Computed values

Mn5Co6Al (Cmmm) by r2SCAN meta-GGA -> calculated VBM–CBM gap 0.00 eV